compound & case & method & mean Born effective charge of Ga [e] & mean Born effective charge of Hf [e] & mean Born effective charge of Zr [e] & mean Born effective charge of O [e] \\
\hline
Ga-doped m-Hf$_{0.75}$Zr$_{0.25}$O$_2$ (P21/c), 12.5 cat% Ga, with 3.12% compensating O vacancies & fully relaxed, single Hf$_{21}$Zr$_7$Ga$_4$O$_{62}$ SQS & r²SCAN+rVV10 & 3.46 & 5.08 & 5.13 & -2.52 \\